| compound | space group | method | incompressibility [GPa] |
|---|---|---|---|
| Mg₅HfAg₄ | P4/mmm | PET-OMAD-S (machine-learned potential) | 69 |